- monoclinic HfO2, La_Hf–Li_i, lowest-energy configuration for each charge state: r2SCAN (remark: the supercell may bias an open shell's anisotropy; not checked against measurements) gradient of formation energy against tensile biaxial strain, (001) plane, charge +2, p-type limit (EF at VBM) -259 meV/%, dE^f/dε under [100] uniaxial tension, charge state +2, EF = EV -13 meV/%
- ZrSiO4 (I41/amd), Y on Zr's site next to Y on Zr's site, in its lowest form at each charge: DD-r2SCAN (remark: the spin is unsure; the supercell may bias an open shell's anisotropy; not checked against measurements) slope of the defect formation energy versus biaxial strain in the (001) plane (tensile positive) for charge state 0 -370 meV/%, lowest slope of formation energy vs. tensile strain among defect orientations, uniaxial stress along [100], charge 0 -236 meV/%, strain derivative of the defect formation energy for uniaxial stress along [100] (tensile strain positive), charge state 0, maximum over defect orientations -116 meV/%
- rhombohedral LaAlO3 (R-3c, no. 167), Fe_Al, lowest-energy configuration for each charge state: r2SCAN (remark: rough, as the host's stress is far from linear; the supercell may bias an open shell's anisotropy; not checked against measurements) slope of the defect formation energy versus biaxial strain in the (001) plane (tensile positive) for charge state 0 -144 meV/%, strain coefficient of the formation energy for uniaxial stress along [100], tension positive, charge state q = 0 -32 meV/%
- monoclinic ZrO2, Ti_Zr–O_i, lowest-energy configuration for each charge state: HSE06 (remark: the supercell may bias an open shell's anisotropy; not checked against measurements) gradient of formation energy against tensile biaxial strain, (001) plane, charge +1, p-type limit (EF at VBM) 95 meV/%, dE^f/dε under [100] uniaxial tension, charge state +1, EF = EV 12 meV/%
- rutile SnO2 (P4_2/mnm, no. 136), Co_Sn, lowest-energy configuration for each charge state: r2SCAN (remark: the spin is unsure; the supercell may bias an open shell's anisotropy; not checked against measurements) gradient of formation energy against tensile biaxial strain, (001) plane, charge +1, p-type limit (EF at VBM) 142 meV/%, dE^f/dε under [100] uniaxial tension, charge state +1, EF = EV 28 meV/%
- C-type Y2O3, Co_Y, lowest-energy configuration for each charge state: r2SCAN (remark: the supercell may bias an open shell's anisotropy; not checked against measurements) lowest (most negative or least positive) strain derivative of the formation energy among defect orientations, (001) biaxial tension, q = 0 97 meV/%, max. slope of formation energy vs. (001) biaxial tensile strain across orientational variants of the defect, charge 0 133 meV/%, lowest slope of formation energy vs. tensile strain among defect orientations, uniaxial stress along [110], charge 0 23 meV/%, strain derivative of the defect formation energy for uniaxial stress along [110] (tensile strain positive), charge state 0, maximum over defect orientations 72 meV/%
- β-Si3N4 (P6_3/m, no. 176), C_N–Ge_Si, lowest-energy configuration for each charge state: r2SCAN (remark: the supercell may bias an open shell's anisotropy; not checked against measurements) slope of the defect formation energy versus biaxial strain in the (001) plane (tensile positive) for charge state 0 -269 meV/%, lowest slope of formation energy vs. tensile strain among defect orientations, uniaxial stress along [100], charge 0 -84 meV/%, strain derivative of the defect formation energy for uniaxial stress along [100] (tensile strain positive), charge state 0, maximum over defect orientations -68 meV/%
- beta-Ga2O3 (C2/m), Fe on Ga's site next to interstitial H, in its lowest form at each charge: DD-r2SCAN (remark: the supercell may bias an open shell's anisotropy; not checked against measurements) gradient of formation energy against tensile biaxial strain, (001) plane, charge +1, p-type limit (EF at VBM) -59 meV/%, dE^f/dε under [100] uniaxial tension, charge state +1, EF = EV -20 meV/%
- alpha-quartz SiO2, F_O–Ge_Si, lowest-energy configuration for each charge state: HSE06 (remark: the supercell may bias an open shell's anisotropy; not checked against measurements) slope of the defect formation energy versus biaxial strain in the (001) plane (tensile positive) for charge state 0 -76 meV/%, lowest slope of formation energy vs. tensile strain among defect orientations, uniaxial stress along [100], charge 0 -51 meV/%, strain derivative of the defect formation energy for uniaxial stress along [100] (tensile strain positive), charge state 0, maximum over defect orientations -23 meV/%
- cuprite (Cu2O), N_O–N_O, lowest-energy configuration for each charge state: HSE06 (remark: the supercell may bias an open shell's anisotropy; not checked against measurements) lowest (most negative or least positive) strain derivative of the formation energy among defect orientations, (001) biaxial tension, charge state -1, Fermi level at the valence band maximum -21 meV/%, (dE_f/dε_∥)_max over orientations, (001) biaxial strain, tension positive, q = -1, EF = E_VBM 24 meV/%, dE_f/dε for uniaxial stress ∥ [110] (ε > 0 in tension, q = -1, EF = E_VBM, min. over orientations) -7 meV/%, max. dE_f/dε over orientations (uniaxial stress ∥ [110], tensile ε > 0, q = -1, EF = E_VBM) 8 meV/%
- ordered Hf0.5Zr0.5O2 (Pc, no. 7), W_Hf–Y_Zr, chemically ordered alloy, most stable configuration at every charge state: r2SCAN (remark: the supercell may bias an open shell's anisotropy; not checked against measurements) gradient of formation energy against tensile biaxial strain, (001) plane, charge -1, p-type limit (EF at VBM) -59 meV/%, dE^f/dε under [100] uniaxial tension, charge state -1, EF = EV 15 meV/%
- α-Al2O3 (R-3c), Mg on Al's site next to Y on Al's site, in its lowest form at each charge: HSE06 (remark: the supercell may bias an open shell's anisotropy; not checked against measurements) gradient of formation energy against tensile biaxial strain, (001) plane, charge +1, p-type limit (EF at VBM) -500 meV/%, dE_f/dε for uniaxial stress ∥ [100] (ε > 0 in tension, q = +1, EF = E_VBM, min. over orientations) -217 meV/%, max. dE_f/dε over orientations (uniaxial stress ∥ [100], tensile ε > 0, q = +1, EF = E_VBM) -142 meV/%